Calculated properties

At the LAK on r²SCAN geometries level, an O atom (of a hydroxyl; neighbours In at 2.12 Å (which has 5 O), In at 2.19 Å (6 O); H at 0.969 Å; 0.97 Å from the defect) at an O vacancy holding two H (charge +2; as one H on metal and a hydroxyl; the missing O was bonded to 2 In and 1 Ga; nearest metals Ga at 1.8 Å, In at 2.3 Å, In at 2.4 Å, Ga at 3.2 Å and In at 3.4 Å) in low-density amorphous InGaZnO4 (5.24 g/cm³) (remark: such values missed their lab check; a learned potential made the glass; the sign means little, as η is near 1) shows an oxygen-17 quadrupolar coupling C_Q of -6.91 MHz and an EFG asymmetry parameter η of 0.97.